compound	space group	case	theory	result
trigonal HfSnSSe3	P3m1, #156	(0001)-plane biaxial strain: +2%	PBE0	calculated band gap 1.85 eV
trigonal TiTaSnSe6 (titanium tantalum tin selenide)	P3m1, #156	P = 4 GPa	PBE+D3(BJ)	density of electronic states g(E) within roughly 0.2 eV on either side of the Fermi level 0.341 states/eV per atom
CsPbBrCl2 perovskite	P4/mmm, #123	-	DFT-LDA	average volume per atom 35.4 Å³/atom
monoclinic Ti4CN3	C2/m, #12	(010)-plane biaxial strain: +1%	DFT (PBE)	density of electronic states g(E) within roughly 0.2 eV on either side of the Fermi level 0.386 states/eV per atom; E(ε) − E(0) 3.417 meV per atom; average in-plane stress (tensile positive) 5.614 GPa
trigonal Y2InN3 (yttrium indium nitride)	P-3m1, #164	-	DFT (PBE)	bulk modulus K 157 GPa
monoclinic ordered In2S1.5Te1.5	C2/m, #12	-	PBE+D3(BJ)	density of electronic states g(E) within roughly 0.2 eV on either side of the Fermi level 0.170 states/eV per atom
tetragonal Ti-Fe compound TiFe3	P4/mmm, #123	-	PET-OMat-S (machine-learned potential)	C44 92.87 GPa; Poisson's ratio from the Hill-averaged bulk and shear moduli 0.285; longitudinal wave velocity of the polycrystalline aggregate 5.772 km s⁻¹; vt (polycrystal) 3.166 km s⁻¹; θD from the mean sound velocity 457.0 K
ZnCd2F2Br4	P4/mmm	-	DFT (r2SCAN)	E_f -1.45 eV/atom